CO-precovered Ru(0001) (9.8 CO per nm²) with adsorbed CH3CH2OH, 1.02 nm² cell | rev-vdW-DF2 | d(O_ads–Ru_surf), shortest 2.23 Å | longest C–H bond in the adsorbed species 1.10 Å | C-C bond length of the adsorbed species 1.51 Å | intramolecular C–O bond length of the adsorbed species 1.47 Å | intramolecular O–H bond length of the adsorbed species 0.98 Å